Simulation summary

Task: estimate the r2SCAN on HSE06 geometries result for a N dopant on an O site (N$_{\mathrm{O}}$) in monoclinic ZrO$_{2}$ (charge 0, spin 1/2, on the O site with 3 Zr at a mean 2.09 Å, about C1 symmetry, nucleus: Zr with 6 O at 2.05 to 2.27 Å and 1 N at 2.12 Å, 2.12 Å from the atom with the most spin) (remark: this charge is never the stable one; the isotropic part is numerically unsure by about 3 MHz; the isotropic part lacks core polarization; in a test radical the isotropic part was over 25% off the all-electron value).
Answer: isotropic ⁹¹Zr hyperfine coupling a 14.8 MHz